{"compound": "Co", "space_group": "Fm-3m, no. 225", "system": "[111] tensile deformation with full transverse and shear relaxation", "method": "PBEsol", "magnetic moment (per 1-atom cell, at 0% tensile strain) [μB]": 1.61, "magnetic moment (per 1-atom cell, at 1% tensile strain) [μB]": 1.61, "magnetic moment (per 1-atom cell, at 2.5% tensile strain) [μB]": 1.62, "magnetic moment (per 1-atom cell, at 5% tensile strain) [μB]": 1.64, "magnetic moment (per 1-atom cell, at 7.5% tensile strain) [μB]": 1.66, "magnetic moment (per 1-atom cell, at 10% tensile strain) [μB]": 1.67}
{"compound": "TiN", "space_group": "Fm-3m, no. 225", "system": "ordered alloy with Cr substituting for 1 of 8 Ti atoms, neutral Ti7CrN8 cell of symmetry Fm-3m, in tension along [100], other stresses relaxed", "method": "r²SCAN", "remark": "the structure may change to another form before the highest stress; the magnetic moment jumps along the path", "magnetic moment (per 16-atom cell, at 22.5% tensile strain) [μB]": 2.22, "magnetic moment (per 16-atom cell, at 25% tensile strain) [μB]": 2.25}
{"compound": "GaAs", "space_group": "F-43m, no. 216", "system": "ordered alloy with Mn substituting for 1 of 8 Ga atoms, charge-neutral Ga7MnAs8 cell with F-43m symmetry, under [111] uniaxial tensile stress, remaining stresses zero", "method": "r²SCAN", "magnetic moment (per 16-atom cell, at 12.5% tensile strain) [μB]": 4.05, "magnetic moment (per 16-atom cell, at 15% tensile strain) [μB]": 4.07, "magnetic moment (per 16-atom cell, at 16.6% tensile strain) [μB]": 4.09, "magnetic moment (per 16-atom cell, at 17.5% tensile strain) [μB]": 4.09, "magnetic moment (per 16-atom cell, at 18.8% tensile strain) [μB]": 4.11, "magnetic moment (per 16-atom cell, at 20% tensile strain) [μB]": 4.47}